monoclinic BiSbTe₃ (P2/m, #10), nanosheet, 2-layer-thick film by SCAN => electron affinity (EA) 4.4 eV
trigonal ordered ZnSe₀.₅S₀.₅ (11-20) surface (P3m1, #156), 7.8 Å thick film by r²SCAN => electron affinity (EA) 3.3 eV
Al4PAs2Sb (R3m), (11-20) surface, 4.1 Å film by revTPSS => electron affinity (EA) 3.7 eV
germanium (111) surface, slab thickness 10.0 Å, H-passivated by PBE => electron affinity (EA) 4.2 eV